DFT results

Crystal	Case	Theory	Remark	Electric quadrupole interaction constant C_Q(⁶⁷Zn) [MHz]
amorphous InGaZnO4	Zn atom (bonded to 4 O; 3.64 Å from the defect) at an O vacancy holding two H (charge 0; as two H on metals; the missing O was bonded to 2 In, 1 Ga and 1 Zn; nearest metals Ga at 2.1 Å, In at 2.2 Å, Zn at 2.3 Å, In at 2.5 Å and Zn at 3.2 Å)	HSE06 on r2SCAN geometries	such values missed their lab check; a learned potential made the glass	-22.4